DFT results

At the optB86b-vdW level, TaNb5C3S6 (Cm) shows a density of electronic states g(E) within roughly 0.4 eV on either side of the Fermi level of 0.292 states/eV per atom.
At the PBEsol+D3(BJ) level, Pb3Ba (R-3m, No. 166) (+2.25% uniaxial deformation along [0001], cell otherwise fixed) shows a density of electronic states g(E) within roughly 0.4 eV on either side of the Fermi level of 0.518 states/eV per atom.
According to GGA-PBEsol, NiCo2 (Pnma, No. 62) has a density of electronic states g(E) within roughly 0.4 eV on either side of the Fermi level of 1.103 states/eV per atom, a degree of spin polarisation around E_F of -61.65 % and a highest spin magnetic moment among all atomic sites of 1.629 Bohr magnetons.
According to vdW-DF-cx, MoCrP2 (P-6m2, No. 187) (P-6m2-ordered, unlike-pair fraction 12%) has a density of electronic states g(E) within roughly 0.4 eV on either side of the Fermi level of 0.547 states/eV per atom.
According to r²SCAN, SnMnMg (P4/nmm, No. 129) ((001)-layered antiferromagnetic order) has a density of electronic states g(E) within roughly 0.4 eV on either side of the Fermi level of 0.464 states/eV per atom and a highest spin magnetic moment among all atomic sites of 3.520 Bohr magnetons.
According to optB88-vdW, C10H6As4O4 (Fmmm) has a density of electronic states g(E) within roughly 0.4 eV on either side of the Fermi level of 0.062 states/eV per atom.
According to vdW-DF-C09, P8SeS5 (C2/m) has a density of electronic states g(E) within roughly 0.4 eV on either side of the Fermi level of 0.162 states/eV per atom.
According to LDA, Sn4NbS8Se2 (P3m1, No. 156) has a density of electronic states g(E) within roughly 0.4 eV on either side of the Fermi level of 0.181 states/eV per atom.
According to GGA-PBEsol, NiPt3Co2Fe6 (Amm2, No. 38) (+1.5% isotropic strain within the (100) plane) has a density of electronic states g(E) within roughly 0.4 eV on either side of the Fermi level of 1.007 states/eV per atom, a degree of spin polarisation around E_F of -34.18 %, a highest spin magnetic moment among all atomic sites of 2.768 Bohr magnetons and a half-trace of the in-plane stress tensor (compression negative) of 2.576 GPa.
At the GGA-PBEsol level, Cr3WV4N4 (Amm2, No. 38) (keeping the Nb4WCr3N4 lattice) shows a density of electronic states g(E) within roughly 0.4 eV on either side of the Fermi level of 0.747 states/eV per atom.
According to GGA-PBEsol, Bi3Cu2Ag4Au3 (P3m1, No. 156) (keeping the Au3Ag4Cu2Sn3 lattice) has a density of electronic states g(E) within roughly 0.4 eV on either side of the Fermi level of 0.317 states/eV per atom.
At the SOGGA level, Ge2STe3 (P-3m1) (on the lattice of Hf2STe3) shows a density of electronic states g(E) within roughly 0.4 eV on either side of the Fermi level of 0.611 states/eV per atom.
At the AM05 level, Y4Ge3 (I-43d) (at 1.5 GPa) (remark: doubtful: the average over energy may be far from the value at the Fermi level itself, and can even change the other way) shows a density of electronic states g(E) within roughly 0.4 eV on either side of the Fermi level of 0.433 states/eV per atom.
According to HSE06, Cu9MnNb2 (P4/mmm, No. 123) (keeping the Nb2MnPt9 lattice) has a density of electronic states g(E) within roughly 0.4 eV on either side of the Fermi level of 0.421 states/eV per atom, a degree of spin polarisation around E_F of -28.59 % and a highest spin magnetic moment among all atomic sites of 4.609 Bohr magnetons.
At the r²SCAN level, W3TaSe8 (Pmm2, No. 25) shows a density of electronic states g(E) within roughly 0.4 eV on either side of the Fermi level of 0.253 states/eV per atom.
According to r²SCAN, Sn2Pb13Si (P3m1) has a density of electronic states g(E) within roughly 0.4 eV on either side of the Fermi level of 0.284 states/eV per atom.